First-principles data

| formula | space group | functional | E_f [eV atom⁻¹] |
|---|---|---|---|
| Co31Pt9Cu6Ge2 | P3m1 | r²SCAN | -0.06 |
| monoclinic Sc6V24C25 | C2/m | r²SCAN | -0.63 |